DFT results

AuCCrSc$_2$ [Cmmm], 120° spin spiral | GGA-PBEsol (remark: doubtful) | energy relative to the parallel start 18.23 meV per Cr atom